Computed values

formula; case; functional; remark; result
a free-standing (0001) film of 4 cation layers cut from wurtzite (P63mc) ZnO; 2×2 cell, with 2 × (OH⁻ added on the positive face and H⁺ added on the negative face) per 36 Å² cell; r2SCAN+rVV10; not checked against measurements; "avg. O bond length (O CN = 3, negative polar face) 1.89 Å; average net Bader charge of O with 3 cation neighbors at the P− surface -1.25 e; average cation–OH bond length for 3-fold coordinated OH on the negative polar surface 2.05 Å; mean Bader charge on OH bonded to 3 cations at the negative polar face -0.65 e"
a-InGaZnO (In:Ga:Zn = 2:1:2); In atom (bonded to 5 O at 2.05 to 2.33 Å), defect-free, quenched sample 3; r2SCAN with semicore states; "such values missed their lab check, which had only other elements; a learned potential made the glass"; indium-115 quadrupolar coupling C_Q -321 MHz
gas-phase reaction Si(OCH3)3(CH2CH2CH3) + cyclo[OSiH2OSiH2] → Si(OCH3)2(CH2CH2CH3)(OSiH2OSiH2OCH3); "second reactant: a molecular model of a siloxane ring of two Si; surface modeled: silica"; r2SCAN-D4//ωB97X-D3(BJ); not checked against measurements; 298 K reaction enthalpy -162.4 kJ/mol
the gas-phase oxidative addition RhCl(CO) + CH3CH2I → Rh(C2H5)ClI(CO); -; transition-state theory with Eckart tunneling on ωB97M-V//ωB97X-D3(BJ); "this method missed its lab check on rates; needs a change of spin, so may be far slower; overstated, as the saddle lies below the reactants; may be far slower at low pressure; backside and radical paths weren't searched"; "common logarithm of the limiting high-pressure reaction probability per collision via the singlet route at 100 °C -3.1; common logarithm of the limiting high-pressure reaction probability per collision via the singlet route at 200 °C -3.6; common logarithm of the limiting high-pressure reaction probability per collision via the singlet route at 300 °C -3.9; common logarithm of the limiting high-pressure reaction probability per collision via the singlet route at 400 °C -4.1"